Calculated properties

A Zn atom (with a share of the trapped electrons; neighbours O at 1.94, 2.04 and 2.21 Å; nearest metal Ga at 2.51 Å; 1.56 Å from the defect) at an O vacancy (charge 0; the missing O was bonded to 1 Ga and 3 Zn; nearest metals Zn at 1.6 Å, Ga at 1.7 Å, Zn at 2.3 Å, Zn at 2.5 Å and In at 3.2 Å) in amorphous mixed oxide of indium, gallium and zinc in the atomic proportions 3:2:1 was studied in LAK on r²SCAN geometries (remark: such values missed their lab check; a learned potential made the glass; the sign means little, as η is near 1), where its ⁶⁷Zn NMR quadrupolar coupling parameter C_Q equals 21.5 MHz and its ηQ equals 0.89.